Computed values

MoSSe, isolated sheet, +1.6% in-plane uniaxial strain perpendicular to the shortest lattice vector | LDA (remark: doubtful) | ionization potential (IP): 6.26 eV
Bi2Te2Se, sheet, -0.75% biaxial strain in its plane | r²SCAN | ionization potential (IP): 5.61 eV
indium(II) selenide (InSe), isolated sheet, +4% uniaxial strain along the shortest lattice vector, other dimensions fixed | PBE | ionization potential (IP): 5.45 eV
ZrS2, sheet, +4.8% uniaxial strain in its plane, at right angles to a shortest lattice vector | r²SCAN | ionization potential (IP): 6.77 eV
CaCl2, sheet, -1.5% uniaxial strain in its plane, at right angles to a shortest lattice vector | r2SCAN+D3(BJ) | ionization potential (IP): 8.61 eV
ordered W0.5Mo0.5Se1.5Te0.5, isolated sheet, +1.5% in-plane uniaxial strain perpendicular to the shortest lattice vector | HSE06@PBE (remark: doubtful) | ionization potential (IP): 5.43 eV
ordered WS1.5Se0.5, isolated sheet, +1% in-plane uniaxial strain perpendicular to the shortest lattice vector | PBEsol (remark: doubtful) | ionization potential (IP): 5.39 eV
CdSeMoO6, isolated sheet | LDA | ionization potential (IP): 8.71 eV
NiAsS3, isolated sheet | PBE | ionization potential (IP): 5.11 eV
arsenic (As), isolated sheet | PBE+D3 | ionization potential (IP): 4.14 eV
GaAsP2, isolated sheet, +1.5% uniaxial strain along the shortest lattice vector, other dimensions fixed | PBEsol (remark: doubtful) | ionization potential (IP): 5.59 eV
BiInSeTe2, isolated sheet | PW91 | ionization potential (IP): 5.41 eV
Ge3Si3P4As2, isolated sheet, +4% in-plane biaxial strain | r2SCAN+D3(BJ) (remark: doubtful) | ionization potential (IP): 5.80 eV
SnSSe, sheet | RPBE | ionization potential (IP): 6.05 eV
ordered InSe0.5S0.5, isolated sheet | PBE+D3 (remark: doubtful) | ionization potential (IP): 6.26 eV
BiSb3Se3Te3, isolated sheet | r²SCAN | ionization potential (IP): 5.34 eV